Compound	Space group	System	Theory	Remark	Result
trigonal GaAl5P6	#156	neutral antisite aluminum on the phosphorus sublattice (site 5 of 6), supercell size: 36 atoms	GGA-PBE	doubtful	net spin magnetic moment per cell 0.250 Bohr magnetons; largest local magnetic moment (spin contribution) 0.025 Bohr magnetons
tetragonal KAuF4	#140	oxygen substituting for fluorine, substitution level 1/16	GGA-PBEsol	-	net spin magnetic moment per cell 1.001 Bohr magnetons; largest local magnetic moment (spin contribution) 0.638 Bohr magnetons
alpha-AgAlO2	-	magnesium substituting for aluminum, substitution level 1/7	r²SCAN	-	net spin magnetic moment per cell 1 Bohr magnetons; largest local magnetic moment (spin contribution) 0.085 Bohr magnetons
rhombohedral HfSiC2	#160	yttrium substituting for hafnium, at a (0001) biaxial strain of +2.25% (ordered structure's axes), site fraction 1/7	GGA-PBE	doubtful	net spin magnetic moment per cell 0.999 Bohr magnetons
cubic perovskite KTaO3	-	neutral oxygen vacancy defect, supercell size: 40 atoms	GGA-PBE	doubtful	net spin magnetic moment per cell 0.367 Bohr magnetons; largest local magnetic moment (spin contribution) 0.016 Bohr magnetons
cubic Laves phase TiCo2	-	vanadium substituting for titanium, substitution level 1/8	GGA-PBEsol	doubtful	net spin magnetic moment per cell 0.980 Bohr magnetons
trigonal In3GaAl2N6	#156	zinc substituting for indium (site 3 of 3), substitution level 1/9	GGA-PBEsol	doubtful	net spin magnetic moment per cell 0.178 Bohr magnetons; largest local magnetic moment (spin contribution) 0.024 Bohr magnetons
InAl3O6	R3	Cd substituting for Al (site 2 of 3), 1 in 12	r2SCAN+D3(BJ)	-	net spin magnetic moment per cell 1 Bohr magnetons; largest local magnetic moment (spin contribution) 0.085 Bohr magnetons
sinoite (Si2N2O)	-	antimony substituting for silicon, substitution level 1/12	LDA	-	net spin magnetic moment per cell 1 Bohr magnetons; largest local magnetic moment (spin contribution) 0.197 Bohr magnetons
monoclinic TlInP2S7	#5	germanium substituting for phosphorus, substitution level 1/6	GGA-PBE	doubtful: the moment doesn't fit the electron count, so bands are partly filled on this k-mesh	net spin magnetic moment per cell 0.611 Bohr magnetons; largest local magnetic moment (spin contribution) 0.148 Bohr magnetons
orthorhombic KMgAs	#59	bismuth substituting for magnesium, at a (100) biaxial strain of -3% (ordered structure's axes), site fraction 1/8	GGA-PBE	doubtful: the moment doesn't fit the electron count, so bands are partly filled on this k-mesh	net spin magnetic moment per cell 0.837 Bohr magnetons; largest local magnetic moment (spin contribution) 0.120 Bohr magnetons
monoclinic GeSiN2O	#4	sulfur substituting for nitrogen (next to 2 Ge and 1 Si), 12.5% S-doped	GGA-PBE	-	net spin magnetic moment per cell 1 Bohr magnetons; largest local magnetic moment (spin contribution) 0.585 Bohr magnetons
triclinic Cd8Zn3HgS2Se10	#1	antimony substituting for selenium (site 4 of 10), substitution level 1/10	RPBE	doubtful	net spin magnetic moment per cell 0.217 Bohr magnetons; largest local magnetic moment (spin contribution) 0.095 Bohr magnetons
CuAlSnO4	Imma	N substituting for O (2-fold site), 4.17% N	HSEsol	-	net spin magnetic moment per cell 1.074 Bohr magnetons; largest local magnetic moment (spin contribution) 0.345 Bohr magnetons
tetragonal ordered Ge0.5Si2.5N4	#82	neutral silicon vacancy defect (site 2 of 2), supercell size: 28 atoms	LDA	-	net spin magnetic moment per cell 4 Bohr magnetons; largest local magnetic moment (spin contribution) 0.515 Bohr magnetons
rock-salt SrTe	Fm-3m	Sb substituting for Te, 1 in 16	GGA-PBE	doubtful	net spin magnetic moment per cell 0.250 Bohr magnetons; largest local magnetic moment (spin contribution) 0.106 Bohr magnetons
rock-salt LiCl	Fm-3m	Pt substituting for Li, 1 in 16	r²SCAN	-	net spin magnetic moment per cell 1 Bohr magnetons; largest local magnetic moment (spin contribution) 0.707 Bohr magnetons
alpha-Si3N4	-	bismuth substituting for silicon (site 2 of 2), substitution level 1/12	r2SCAN+D3(BJ)	doubtful	net spin magnetic moment per cell 1.001 Bohr magnetons
monoclinic Cd3TeO6	-	nitrogen substituting for oxygen (site 2 of 3), 4.17% N-doped	GGA-PBEsol	-	net spin magnetic moment per cell 1 Bohr magnetons; largest local magnetic moment (spin contribution) 0.495 Bohr magnetons
TiPBr	-	neutral antisite phosphorus on the titanium sublattice in a sheet, supercell size: 36 atoms	r²SCAN	-	net spin magnetic moment per cell 1 Bohr magnetons; largest local magnetic moment (spin contribution) 0.087 Bohr magnetons
Ba3In2O5F2	I4/mmm	Ti substituting for In, 1 in 4	B3LYP	doubtful	net spin magnetic moment per cell 0.500 Bohr magnetons; largest local magnetic moment (spin contribution) 0.104 Bohr magnetons
monoclinic ordered Ge0.5Si0.5O2	#5	bismuth substituting for germanium, substitution level 1/6	PBE+D3(BJ)	-	net spin magnetic moment per cell 1 Bohr magnetons; largest local magnetic moment (spin contribution) 0.240 Bohr magnetons
alpha-PtO2	P-3m1	Br substituting for O, 1 in 18	PBE+D3(BJ)	doubtful	net spin magnetic moment per cell 0.405 Bohr magnetons; largest local magnetic moment (spin contribution) 0.069 Bohr magnetons
Sc5Al2N7	C2/m	neutral Sc vacancy (site 2 of 3), 42-atom cell	GGA-PBEsol	doubtful	net spin magnetic moment per cell 0.437 Bohr magnetons; largest local magnetic moment (spin contribution) 0.056 Bohr magnetons
orthorhombic K2SbNbO6	#38	nitrogen substituting for oxygen (next to 2 Nb), 8.33% N-doped	GGA-PBEsol	-	net spin magnetic moment per cell 1 Bohr magnetons
Th2CeO6	Immm	neutral O vacancy (next to 2 Ce and 2 Th), 36-atom cell	GGA-PBEsol	-	net spin magnetic moment per cell 2 Bohr magnetons; largest local magnetic moment (spin contribution) 0.486 Bohr magnetons
rhombohedral ordered ZnS0.5Se0.5	#160	bismuth substituting for zinc (next to 3 S and 1 Se), substitution level 1/14	GGA-PBEsol	-	net spin magnetic moment per cell 0.999 Bohr magnetons; largest local magnetic moment (spin contribution) 0.313 Bohr magnetons
VTiCN	R3m	Fe substituting for Ti, 1 in 7	GGA-PBEsol	doubtful	net spin magnetic moment per cell 2.689 Bohr magnetons
trigonal ordered MoS0.5Te1.5	#156	neutral tellurium interstitial, supercell size: 24 atoms	GGA-PBE	doubtful	net spin magnetic moment per cell 0.106 Bohr magnetons; largest local magnetic moment (spin contribution) 0.038 Bohr magnetons
rhombohedral KNbO3	-	strontium substituting for potassium, 25% Sr-doped	GGA-PBE	doubtful	net spin magnetic moment per cell 0.250 Bohr magnetons; largest local magnetic moment (spin contribution) 0.052 Bohr magnetons
rhombohedral Li2TiMoO6	#146	zinc substituting for lithium (6-fold site), 25% Zn-doped	TASK	doubtful	net spin magnetic moment per cell 1 Bohr magnetons; largest local magnetic moment (spin contribution) 0.689 Bohr magnetons
Na2SnWO6	R-3	Nb substituting for W, 1 in 4	GGA-PBE	doubtful	net spin magnetic moment per cell 0.336 Bohr magnetons; largest local magnetic moment (spin contribution) 0.016 Bohr magnetons